Calculated properties

HSE06 on r2SCAN geometries predicts that an H atom (neighbours Zn at 1.73 Å (which has 4 O); nearest O at 2.42 and 2.46 Å) with the most spin in its sphere at interstitial H (charge 0; as H on metal; nearest metals Zn at 1.7 Å, Zn at 2.7 Å, Zn at 2.8 Å, Ga at 2.9 Å and Zn at 3.0 Å) in a-InGaZnO4 (remark: a learned potential made the glass; this form is never the stable one in HSE06) has a one-third of the trace of the ¹H hyperfine tensor of 1107 MHz, a ¹H HFCC (smallest-magnitude principal component) of 1106 MHz, a ¹H HFCC (intermediate-magnitude principal component) of 1106 MHz and a largest-magnitude principal value of the ¹H hyperfine tensor of 1110 MHz.